Computed values

According to DFT (r2SCAN), hexagonal HfSe2 (P63/mmc) (remark: doubtful) has a N(E) within ~0.2 eV of EF of 0.072 states/eV per atom. According to DFT (LDA), Sn2CGe (P63mc) (+2% biaxial strain in the (0001) plane) has a N(E) within ~0.2 eV of EF of 0.119 states/eV per atom, an elastic strain energy of 8.211 meV/atom and a ⟨σ∥⟩ (tension positive) of 3.102 GPa. At the DFT (r2SCAN) level, A15 Mo3Ga (at 4.5 GPa) shows a N(E) within ~0.2 eV of EF of 0.431 states/eV per atom. According to PW91, trigonal Si3CGe2 (P3m1) (-4.5% biaxial strain in the (0001) plane, other dimensions held) has a N(E) within ~0.2 eV of EF of 0.221 states/eV per atom. According to DFT (PBE), monoclinic LaAu3SiAl (P2/m) (-4.5% uniaxial strain along [100], other dimensions held) has a N(E) within ~0.2 eV of EF of 0.364 states/eV per atom, an elastic strain energy of 22.71 meV/atom and a tension-positive uniaxial stress of -8.601 GPa. At the AM05 level, orthorhombic ordered W0.6Mo0.4 (Fmmm) shows a N(E) within ~0.2 eV of EF of 0.531 states/eV per atom. At the DFT (LDA) level, MoReS2Se2 (P-6m2) shows a N(E) within ~0.2 eV of EF of 0.550 states/eV per atom, a spin polarisation in the vicinity of the Fermi level of 1.86 % and a highest spin moment of any atom of 0.142 Bohr magnetons. According to DFT (PBEsol), orthorhombic ZrTiV2Si4 (Pmmm) has a N(E) within ~0.2 eV of EF of 0.572 states/eV per atom.